DFT (PBEsol) run on W (Im-3m), solute In on the (110) surface, unreconstructed, with the step along [1-11], on the vicinal (5 4 -1) surface with terraces 11.6 Å wide, one In per 8.2 Å of step, with In in place of a step-edge W atom finished: height above the unrelaxed step edge = 0.28 Å, offset from the unrelaxed step edge towards the lower terrace = 0.13 Å, shortest In-W distance = 2.82 Å
r²SCAN with a full core hole run on amorphous InZnO_x (In/Zn = 1/3), O atom (neighbours Zn at 1.85 Å (which has 3 O), Zn at 1.89 Å (4 O), Zn at 1.89 Å (4 O); 3.74 Å from the defect) at an O vacancy (charge 0; the missing O was bonded to 1 In and 3 Zn; nearest metals Zn at 1.8 Å, Zn at 1.9 Å, In at 2.2 Å, Zn at 2.8 Å and Zn at 3.4 Å), 1 eV broadening, energy scale calibrated to ZnO's measured peak (remark: not checked against measurements; a learned potential made the glass) finished: peak cross-section of the O K-edge absorption (1st of 4 peaks) = 0.96 Mb, peak cross-section of the O K-edge absorption (2nd of 4 peaks) = 0.91 Mb, peak cross-section of the O K-edge absorption (3rd of 4 peaks) = 0.49 Mb, peak cross-section of the O K-edge absorption (4th of 4 peaks) = 0.41 Mb
binary-encounter-Bethe (BEB) theory on G0W0 levels//ωB97X-D3(BJ) run on gaseous Mo(NtBu)2Me, name: bis(tert-butylimido)(methyl)molybdenum (remark: not checked against measurements) finished: total electron-impact ionization cross section at 50 eV = 36.1 Å², total electron-impact ionization cross section at 70 eV = 37.8 Å², total electron-impact ionization cross section at 100 eV = 36.5 Å², total electron-impact ionization cross section at 200 eV = 28.7 Å², total electron-impact ionization cross section at 500 eV = 16.7 Å², total electron-impact ionization cross section at 1000 eV = 10.1 Å²
r2SCAN meta-GGA run on amorphous InZnO_x (In/Zn = 1/2), In atom (bonded to 6 O; 3.76 Å from the defect) at an O vacancy holding two H (charge +2; as one H on metal and a hydroxyl; the missing O was bonded to 1 In and 3 Zn; nearest metals Zn at 1.9 Å, Zn at 2.0 Å, In at 2.2 Å, Zn at 2.2 Å and Zn at 2.8 Å) (remark: not checked against measurements; a learned potential made the glass; without the cell's charged background, about 0.2 eV higher per unit of positive charge; with the core hole its sign may differ) finished: initial-state In 1s binding-energy shift (relative to its element's mean in the defect-free film) = 0.03 eV, initial-state In 1s binding-energy shift (relative to the same atom without the defect) = -0.02 eV
B3LYP-D4/C-PCM run on first transition state in the aqueous cleavage of the Si-O bond of Si(OH)3-OH by H2PO4⁻, 3 further explicit waters, etchant at 1 mol/L, associative path; at this point: Si-O forms finished: Si-O distance (bond to the leaving group) = 1.661 Å, magnitude of the imaginary frequency = 132 cm-1, Si-O distance (forming bond) = 2.177 Å, angle between the forming bond and the bond to the leaving group = 81 degrees
RPBE on rescaled r²SCAN geometries run on nickel monosilicide (No. 62), substitutional-interstitial As-H pair (As on the Si site), MnP type structure, 96-site supercell, 3.39 Å apart, sharing no host neighbours, H beside 3 Ni and 2 Si (remark: not checked against measurements) finished: binding energy (positive if they attract) = -0.017 eV
ωB97M(2) with measured sublimation enthalpies and rev-vdW-DF2's formation energy of the solid run on reaction Co(CO)3(NO)(g) + 2 SiCl4(g) + 5 H2(g) → CoSi2(s) + 3 CO(g) + 1/2 N2(g) + 8 HCl(g) + H2O(g) (remark: the same calculation in ωB97M-V missed its lab check) finished: reaction enthalpy at 298 K = 5.34 eV
r2SCAN meta-GGA run on amorphous InGaO_x (In/Ga = 1/5), O atom (neighbours Ga at 1.80 Å (which has 4 O), Ga at 1.80 Å (4 O); 2.68 Å from the defect) at an O vacancy with one H 3.2 Å away (charge -1; as H on metal; the missing O was bonded to 3 Ga; the metals nearest to the vacant site are Ga at 1.6 Å, In at 1.8 Å, Ga at 2.1 Å, Ga at 3.1 Å and Ga at 3.4 Å) (remark: such values missed their lab check; a learned potential made the glass; metals trap two of the electrons, and in HSE06 such forms are almost never as stable as charge +1) finished: quadrupole coupling C_Q of ¹⁷O = 5.31 MHz, field-gradient asymmetry η = 0.86